BaMg2AgGe (I4mm), neutral Ge vacancy, 25-atom cell, from the pure elements / MACE-MPA-0 (machine-learned potential) / formation energy: 1.6 eV
MgC2O4 (P21/c), neutral Cu_{i}, pure-element reservoirs, 28-atom supercell / AM05 (remark: doubtful: it includes the strain energy of another functional's geometry) / formation energy: 3.6 eV
Ti2W2N3 (I4/mmm), neutral W vacancy, 35-atom cell, from the pure elements / HSE06 hybrid DFT (remark: doubtful: it includes the strain energy of another functional's geometry) / formation energy: 0.7 eV
trigonal K2SiH6, neutral v_{K}, pure-element reservoirs, 54-atom supercell / DFT-LDA (remark: doubtful: it includes the strain energy of another functional's geometry) / formation energy: 3.1 eV
Y3Si (Pnma), neutral v_{Y} (14-fold site), supercell of 32 atoms, under yttrium-rich conditions / PET-OMAD-S (machine-learned potential) / formation energy: 2.3 eV
TaMo3Ge7Si (Pm), neutral Mo_{Ge} (next to 4 Ge, 3 Mo and 1 Ta), pure-element reservoirs, 24-atom supercell / DFT (PBEsol) / formation energy: 2.3 eV
LaAg4Sn (F-43m), neutral v_{Sn}, pure-element reservoirs, 24-atom supercell / PET-OMAD-S (machine-learned potential) / formation energy: 1.1 eV
Y3RuAl3Sn2 (P31m), neutral Y vacancy, 27-atom cell, from the pure elements / DFT (PBEsol) / formation energy: 3.6 eV
Pb3Hf2SnO9 (P3m1), neutral v_{Hf} (site 2 of 2), pure-element reservoirs, 30-atom supercell / SCAN+rVV10 (remark: doubtful: it includes the strain energy of another functional's geometry) / formation energy: 17.0 eV
Ti3MnRh2 (P4/mmm), neutral Ti vacancy (8-fold site), 24-atom cell, from the pure elements / r2SCAN meta-GGA / formation energy: 1.8 eV
Pb6S4SeTe (Cm), neutral v_{Pb} (next to 5 S), pure-element reservoirs, 36-atom supercell / PET-OMat-S (machine-learned potential) (remark: doubtful: it includes the strain energy of another functional's geometry) / formation energy: 1.9 eV
CaPd6In6 (C2/m), neutral Pd_{In} (14-fold site), pure-element reservoirs, 26-atom supercell / DFT (PBEsol) / formation energy: 0.6 eV
AgZn7Ga4 (P-3m1), neutral v_{Zn} (site 2 of 4), pure-element reservoirs, 48-atom supercell / HSE06 hybrid DFT (remark: doubtful: it includes the strain energy of another functional's geometry) / formation energy: 0.4 eV
HgS (P42/mnm), neutral v_{Hg}, supercell of 32 atoms, under mercury-rich conditions / r2SCAN meta-GGA / formation energy: 2.6 eV
TiAl7 (C2/m), neutral v_{Al} (site 4 of 4), supercell of 32 atoms, under aluminum-rich conditions / r2SCAN meta-GGA / formation energy: 1.7 eV
CsYIn2Cl6 (R3), neutral Y_{In} (site 2 of 2), pure-element reservoirs, 30-atom supercell / r2SCAN meta-GGA / formation energy: -0.3 eV
Pb4Sn3S7 (Cm), neutral Sn_{Pb} (site 3 of 4), pure-element reservoirs, 42-atom supercell / DFT (PBEsol) / formation energy: 0.2 eV
ZrIn6 (Fm-3m), neutral In_{Zr}, supercell of 28 atoms, under indium-rich conditions / r2SCAN meta-GGA / formation energy: 1.1 eV
HfTaW2Si2 (Fmm2), neutral v_{Hf}, pure-element reservoirs, 36-atom supercell / mBEEF (remark: doubtful: it includes the strain energy of another functional's geometry) / formation energy: 2.7 eV
Cs2TaBr6 (Fm-3m), neutral O_{i}, pure-element reservoirs, 36-atom supercell / DFT-LDA (remark: doubtful: it includes the strain energy of another functional's geometry) / formation energy: -3.2 eV
YCuSi (P-6m2), neutral v_{Si}, pure-element reservoirs, 36-atom supercell / BEEF-vdW (remark: doubtful: it includes the strain energy of another functional's geometry) / formation energy: 2.1 eV
Mg5Ga4Al4 (P-1), neutral v_{Ga}, pure-element reservoirs, 26-atom supercell / r2SCAN meta-GGA / formation energy: 1.0 eV
Pd6NiCu (C2/m), neutral v_{Pd} (next to 3 Cu, 1 Ni and 8 Pd), pure-element reservoirs, 32-atom supercell / WC (remark: doubtful: it includes the strain energy of another functional's geometry) / formation energy: 1.7 eV
Zn2Al3 (P-3m1), neutral B_{i}, supercell of 35 atoms, under aluminum-rich conditions / HSE06 hybrid DFT (remark: doubtful: it includes the strain energy of another functional's geometry) / formation energy: 0.6 eV
ScTi2Ru3 (P4/mmm), neutral Ti-on-Ru antisite (next to 6 Ru, 4 Sc and 4 Ti), 54-atom cell, from the pure elements / r2SCAN meta-GGA / formation energy: 2.1 eV
CdSiAs2 (P-4m2), neutral v_{Cd}, pure-element reservoirs, 32-atom supercell / PET-OMat-S (machine-learned potential) / formation energy: 0.6 eV
TiPdIn (P63/mmc), neutral In_{Ti}, pure-element reservoirs, 36-atom supercell / MACE-MPA-0 (machine-learned potential) / formation energy: 0.4 eV
BeZnTe2 (P-4m2), neutral H_{i}, pure-element reservoirs, 32-atom supercell / HSE06 hybrid DFT (remark: doubtful: it includes the strain energy of another functional's geometry) / formation energy: 1.8 eV
Pb4SnS4Se (C2/m), neutral O_{i}, pure-element reservoirs, 30-atom supercell / DFT-LDA (remark: doubtful: it includes the strain energy of another functional's geometry) / formation energy: -1.1 eV
Sc3Te4 (Pbam), neutral Te_{i}, supercell of 28 atoms, under scandium-rich conditions / r²SCAN+SOC (remark: doubtful: it includes the strain energy of another functional's geometry) / formation energy: 4.6 eV
LiGaI4 (I-4), neutral v_{Ga}, pure-element reservoirs, 48-atom supercell / r²SCAN+D3(BJ)-ATM (remark: doubtful: it includes the strain energy of another functional's geometry) / formation energy: 4.0 eV
TaNb2WSe8 (Imm2), neutral Se vacancy (site 2 of 4), 24-atom cell, from the pure elements / vdW-DF (remark: doubtful: it includes the strain energy of another functional's geometry) / formation energy: 2.1 eV